Simulation summary

Ni segregated at the Σ9 (114)[11̄0] symmetric tilt grain boundary in bcc W, one solute per 0.85 nm² of boundary area by r²SCAN (remark: not checked against measurements) → energy change on moving the solute from a substitutional site in bulk W to its most stable site on either fracture surface -2.18 eV